Compound  Space group  System  Method  Remark  Result
Cd2P6O17  P21/c  interstitial H  r²SCAN with HSE06 band edges  By its imaginary polar vibration the perfect crystal would distort at 0 K, and these numbers are for the undistorted form  charge-state transition level (+/−) referenced to the VBM 3.98 eV; charge-state transition level (+/−) under the CBM 2.47 eV
trigonal CsK2Ho(PO4)2  P-3m1  substitutional F on the O site (F_O), 2d position, fractional coordinates 1/3, 2/3, 0.92, growth conditions that best promote this defect  r²SCAN with HSE06 band edges  -  formation energy in the +1 charge state with the Fermi level at the valence band maximum -2.68 eV; formation energy in the 0 charge state with the Fermi level at the valence band maximum 2.46 eV; formation energy in the -1 charge state with the Fermi level at the valence band maximum 6.04 eV
(100)-oriented monoclinic LaCuMnSe3 surface  P21/m  outermost layer Se, subsurface Mn, Se and La  r²SCAN  -  outward relaxation of surface Se atoms relative to the slab center -0.04 angstrom
orthorhombic BaSr2O3  Immm  interstitial H (H_i)  DD-RSH-CAM  -  charge-state transition level (+/−) referenced to the VBM 3.98 eV; charge-state transition level (+/−) under the CBM 1.41 eV
(001)-oriented orthorhombic Y2Cu2O5 surface  Pnma  outermost layer CuO2, subsurface Y2CuO3  r²SCAN  -  specific surface energy 0.97 J/m^2
(103)-oriented tetragonal Sr2Bi surface  I4/mmm  outermost layer Sr, subsurface Sr and Bi  r²SCAN+rVV10  -  electron work function 2.74 eV
(001)-oriented monoclinic Nb6O surface  C2/m  outermost layer half a layer of O, subsurface 2 Nb  r²SCAN  -  specific surface energy 2.12 J/m^2
(001)-oriented orthorhombic BaLu2O4 surface  Pnma  outermost layer O, subsurface BaO  r²SCAN  -  outward relaxation of surface O atoms relative to the slab center -0.24 angstrom
(001)-oriented tetragonal Cu2MgGeTe4 surface  I-42m  outermost layer half a layer of Cu, subsurface 2 Te  r²SCAN+rVV10  -  specific surface energy 0.45 J/m^2
(211)-oriented zinc blende magnesium selenide surface  -  outermost layer half a layer of MgSe, subsurface MgSe, from the bulk band edges  r²SCAN+rVV10  -  electron affinity 3.86 eV
(101)-oriented tetragonal HoNiB4 surface  I4/mmm  outermost layer 2 B, subsurface 2 Ni  r²SCAN  -  electron work function 5.23 eV
orthorhombic yttrium oxytungstate  P212121  substitutional Nb on the W site (Nb_W)  r²SCAN with HSE06 band edges  -  charge-state transition level (0/−) referenced to the VBM 1.24 eV; charge-state transition level (0/−) under the CBM 3.74 eV
monoclinic hafnium(IV) oxide  -  F–S defect pair (F_O–S_O)  PBE0  a level of F_O–S_O may be missing  charge-state transition level (3+/+) referenced to the VBM 2.20 eV; charge-state transition level (+/−) referenced to the VBM 5.74 eV
Cu2MgO4  I41/a  C on O's site  HSE06  -  charge-state transition level (+/0) referenced to the VBM 1.56 eV; charge-state transition level (+/0) under the CBM 0.56 eV
(001)-oriented orthorhombic Co5Al3 surface  Cmmm  outermost layer Co3Al, subsurface Co2Al2  r²SCAN  -  electron work function 4.94 eV
SrLaO  C2/m  (100) surface, ending in Sr over Sr and 2 La  r²SCAN+rVV10  -  mean tensile surface stress (τ11 + τ22)/2 0.1 N/m
Ag2InGaSe4  I-4  (101) surface, ending in Ag over Se, from the bulk band edges  r²SCAN+rVV10  -  IP 5.54 eV
Mg3P2  Ia-3  P vacancy, site 8a at 0 0 0  r²SCAN with HSE06 band edges  -  full width at half maximum of the emission band at room temperature for electron capture at charge +2 0.40 eV
zinc blende ZnSe  -  Al–vacancy defect pair (Al_Zn–v_Zn)  HSE06  -  binding energy Eb (Al_Zn (q = +1) + v_Zn (q = -1) ⇌ (Al_Zn-v_Zn) (q = 0), positive = bound) 0.55 eV; binding energy Eb (Al_Zn (q = +1) + v_Zn (q = -2) ⇌ (Al_Zn-v_Zn) (q = -1), positive = bound) 0.85 eV
(101)-oriented tetragonal BiGa2S4 surface  P4/nnc  outermost layer half a layer of S, subsurface half a layer of Ga, half a layer of S, S, Ga, S and Bi, from the bulk band edges  HSE06  -  electron affinity 3.53 eV
(110)-oriented thortveitite-type dicalcium diarsenate surface  -  outermost layer 2 O, subsurface Ca  r²SCAN  -  specific surface energy 0.63 J/m^2
(110)-oriented orthorhombic strontium hexafluorozirconate surface  Cmme  outermost layer F, subsurface F and F  r²SCAN  -  specific surface energy 0.46 J/m^2
GaAl7O12  R-3  Ga vacancy  HSE06  further charges may be stable  charge-state transition level (−/2−) referenced to the VBM 1.95 eV; charge-state transition level (−/2−) under the CBM 5.50 eV; charge-state transition level (2−/3−) referenced to the VBM 2.40 eV; charge-state transition level (2−/3−) under the CBM 5.05 eV
triclinic RbZn2(HPO4)(PO4)  P-1  substitutional N on the O site (N_O), Wyckoff position 2i (0.43, 0.7, 0.55), at the chemical potential limit that most favours the defect  r²SCAN with HSE06 band edges  -  formation energy with the Fermi level at midgap 3.55 eV